DFT results

Compound	Symmetry	Functional	Remark	Magnetic moment [μB/atom]
TiAg3	Pmmn, No. 59	r2SCAN	-	0.00
NaNi2S2	P-3m1, No. 164	r2SCAN	the magnetic order is undecided	0.00
MgZnGe	P4/nmm	r2SCAN+rVV10	-	0.00
Cu8Hg3AuGe4Te8S8	Cm, No. 8	r2SCAN	-	0.00